Simulation summary

LiPd(0001) [P6̄m2]/Ti₅Si₃(0001) [P6₃/mcm] junction / r²SCAN+rVV10 / work of separation W_sep 4.06 J/m^2 / minimum atom–atom distance between film and substrate 2.42 Å / contact potential difference 2.38 eV
TbHg(110) [Pm3̄m]/Cu₂ZnSnS₄(100) [I4̄] junction / r²SCAN+rVV10 (remark: this method failed a lab check: work of separation) / work of separation W_sep 2.14 J/m^2
P63/mmc V2AlC(0001) on I41/a SrAu2O4(110) / r²SCAN+rVV10 (remark: this method failed a lab check: work of separation) / work of separation W_sep 6.09 J/m^2
CaF₂(110) (fluorite type)–Nb(110) interface / r²SCAN+rVV10 (remark: this method failed a lab check: a work of adhesion's change between two substrates) / work of separation W_sep 0.77 J/m^2 / work of adhesion (limited to the metal's work of cohesion) 0.77 J/m^2 / contact angle θ 134 degrees
B-terminated ZrB₂(0001) (aluminium diboride type)–Hf(0001) interface / r²SCAN+rVV10 / work of separation W_sep 8.25 J/m^2 / work of adhesion (limited to the metal's work of cohesion) 4.33 J/m^2 / contact angle θ 0 degrees / interfacial separation 1.67 Å
VN(100) [Fm3̄m]/Cu₃Sn(001) [Pmmn] junction / r²SCAN+rVV10 / work of separation W_sep 1.15 J/m^2 / minimum atom–atom distance between film and substrate 2.06 Å / contact potential difference -0.98 eV
Fm-3m NiSi2(110) on Pa-3 CoS2(100) / r²SCAN+rVV10 / work of separation W_sep 0.78 J/m^2 / minimum atom–atom distance between film and substrate 2.21 Å / contact potential difference -0.13 eV
YPd₃(100) [Pm3̄m]/Cs₂S₃(110) [Cmc2₁] junction / r²SCAN+rVV10 (remark: this method failed a lab check: work of separation) / work of separation W_sep 1.15 J/m^2
AlB₂(0001) [P6/mmm]/HfTe₃(001) [P2₁/m] junction / r²SCAN+rVV10 / work of separation W_sep 0.44 J/m^2 / minimum atom–atom distance between film and substrate 3.36 Å / contact potential difference 1.16 eV
In(101) [I4/mmm]/PbSe(111) [Fm3̄m] junction / r²SCAN+rVV10 (remark: this method failed a lab check: work of separation) / work of separation W_sep 0.53 J/m^2
ErSb(100) [Fm3̄m]/RbGeI₃(110) [Pm3̄m] junction / r²SCAN+rVV10 (remark: this method failed a lab check: work of separation) / work of separation W_sep 0.39 J/m^2
KPrO₂(101̄4) [R3̄m]/P₂O₅(100) [Pnma] junction / r²SCAN+rVV10 / work of separation W_sep 0.18 J/m^2 / minimum atom–atom distance between film and substrate 2.63 Å / dipole potential step across the interface -0.14 eV
Re-terminated ReB₂(0001) (rhenium diboride type)–CuAu(101) interface / r²SCAN+rVV10 / work of separation W_sep 3.68 J/m^2 / work of adhesion (limited to the metal's work of cohesion) 2.81 J/m^2 / contact angle θ 0 degrees / interfacial separation 2.22 Å
YMg(110) [Pm3̄m]/YCu₅(101̄0) [P6/mmm] junction / r²SCAN+rVV10 / work of separation W_sep 2.91 J/m^2 / minimum atom–atom distance between film and substrate 2.61 Å / contact potential difference -0.63 eV
Sc₂Se₃(001) [Fddd]/Ar(100) [Fm3̄m] junction / r²SCAN+rVV10 / work of separation W_sep 0.15 J/m^2 / minimum atom–atom distance between film and substrate 3.13 Å / dipole potential step across the interface 0.65 eV
Ca₄P₂O(101) [I4/mmm]/RuAl₂(001) [Fddd] junction / r²SCAN+rVV10 / work of separation W_sep 1.50 J/m^2 / minimum atom–atom distance between film and substrate 2.57 Å / dipole potential step across the interface -2.33 eV
P(010) [Cmce]/LuNbO₄(110) [C2/c] junction / r²SCAN+rVV10 / work of separation W_sep 0.52 J/m^2 / minimum atom–atom distance between film and substrate 2.74 Å / dipole potential step across the interface 0.03 eV
Pnma IrGe(011) on P-3m1 Sb2Te(0001) / r²SCAN+rVV10 / work of separation W_sep 1.02 J/m^2 / minimum atom–atom distance between film and substrate 2.64 Å / contact potential difference 0.54 eV
Pb(111) on TiSi(001) (FeB structure) / r²SCAN+rVV10 / work of separation W_sep 1.35 J/m^2 / work of adhesion (limited to the metal's work of cohesion) 0.93 J/m^2 / contact angle θ 0 degrees / interfacial separation 2.14 Å
Dy₂O₃(110) [Ia3̄]/LaYO₃(100) [Pnma] junction / r²SCAN+rVV10 / work of separation W_sep 1.57 J/m^2 / minimum atom–atom distance between film and substrate 2.17 Å / dipole potential step across the interface -0.35 eV
MoO₃(100) [Pnma]/MgTi₂O₅(001) [Cmcm] junction / r²SCAN+rVV10 / work of separation W_sep 0.33 J/m^2 / minimum atom–atom distance between film and substrate 2.13 Å / dipole potential step across the interface 1.12 eV
Pm-3n W(110) on F-43m InP(110) / r²SCAN+rVV10 (remark: this method failed a lab check: work of separation) / work of separation W_sep 3.26 J/m^2
MoB₂(101̄4) (rhombohedral MoB₂ type)–Cu(001) interface / r²SCAN+rVV10 / work of separation W_sep 3.29 J/m^2 / work of adhesion (limited to the metal's work of cohesion) 3.29 J/m^2 / contact angle θ 51 degrees / interfacial separation 1.68 Å
InGaO₃(101̄2) [P6₃/mmc]/ScPtSb(110) [F4̄3m] junction / r²SCAN+rVV10 / work of separation W_sep 1.76 J/m^2 / minimum atom–atom distance between film and substrate 1.94 Å / dipole potential step across the interface 1.37 eV
Ag(110) [Fm3̄m]/CaZn₂As₂(0001) [P3̄m1] junction / r²SCAN+rVV10 (remark: this method failed a lab check: work of separation) / work of separation W_sep 1.27 J/m^2
Si₃N₄(101̄0) [P31c]/Ca₃AsN(100) [Pnma] junction / r²SCAN+rVV10 / work of separation W_sep 2.43 J/m^2 / minimum atom–atom distance between film and substrate 1.66 Å / dipole potential step across the interface 1.26 eV
GeO₂(110) [P4₂/mnm]/CuSbS₂(001) [Pnma] junction / r²SCAN+rVV10 / work of separation W_sep 0.70 J/m^2 / minimum atom–atom distance between film and substrate 2.03 Å / dipole potential step across the interface 0.46 eV
W₂C(101) (ζ-Fe2N type)–Ni(111) interface / r²SCAN+rVV10 (remark: this method failed its lab check) / work of separation W_sep 4.37 J/m^2 / work of adhesion (limited to the metal's work of cohesion) 4.37 J/m^2 / contact angle θ 40 degrees
KLaTe₂(0001) [R3̄m]/MoTe₂(0001) [P6₃/mmc] junction / r²SCAN+rVV10 / work of separation W_sep 0.22 J/m^2 / minimum atom–atom distance between film and substrate 3.45 Å / dipole potential step across the interface -1.44 eV
Cu₂SiS₃(010) [Cc]/CdCN₂(011̄2) [R3̄m] junction / r²SCAN+rVV10 / work of separation W_sep 1.11 J/m^2 / minimum atom–atom distance between film and substrate 1.82 Å / dipole potential step across the interface 1.56 eV
Bi₂O₃(111̄) [P2₁/c]/Ar(111) [Fm3̄m] junction / r²SCAN+rVV10 / work of separation W_sep 0.16 J/m^2 / minimum atom–atom distance between film and substrate 3.39 Å / dipole potential step across the interface 0.13 eV
Si₂N₂O(110) (sinoite type)–Sc(0001) interface / r²SCAN+rVV10 (remark: this method failed its lab check) / work of separation W_sep 2.86 J/m^2 / work of adhesion (limited to the metal's work of cohesion) 2.86 J/m^2